Formula; Symmetry; Case; Theory; Remark; Result
Pd5AuIn6; P2/m; (001) surface, 14.0 Å film; r2SCAN meta-GGA; -; workfunction 4.51 eV
MgRh₄In₃; #139; neutral In_Mg defect, 32-atom cell, chemical potentials of the pure elements; r2SCAN meta-GGA; -; formation energy 0.46 eV
Y₃TiFe₈; #8; -; r2SCAN meta-GGA; doubtful; "lattice parameter a 8.869 angstrom; b 5.123 angstrom; c 8.866 angstrom"
ordered In₀.₅Ga₀.₅S₀.₇₅Se₀.₂₅; #8; two-dimensional (2D) nanosheet, 1-layer slab; SCAN; doubtful; electron affinity (EA) 4.20 eV